Computed values

N on O's site in amorphous In-Ga-Zn oxide (In:Ga:Zn = 1:1:4), at an O site originally bonded to Ga at 1.83 Å, Zn at 1.98 Å, In at 2.05 Å
functional: HISS
remark: a learned potential made the glass; not checked against measurements, and a related check on crystals missed; one site in one model
(+1/−1) thermodynamic transition level below the conduction band edge: 0.86 eV
(+1/−1) thermodynamic transition level above the valence band edge: 2.28 eV

O2 as a molecular interstitial in a low-density model of amorphous InGaZnO4 at 5.53 g/cm³, at a site beside a void where it rests at charge 0 as a triplet O2 molecule, with O bonded to no metal, and O bonded to no metal
functional: r2SCAN
remark: a learned potential made the glass; not checked against measurements, and a related check on crystals missed; one site in one model; includes a lasting rearrangement of the glass
(0/−2) thermodynamic transition level below the conduction band edge: 0.33 eV
(−1/−2) thermodynamic transition level below the conduction band edge: 0.38 eV